According to r2SCAN+rVV10, a single Mg adatom on Al(110) has a distance to the nearest Al atom (at its lowest site) of 2.87 Å, a height above the clean surface's outermost atom (at its lowest site) of 1.65 Å and a magnitude of its Hirshfeld spin moment (at its lowest site) of 0.00 μB.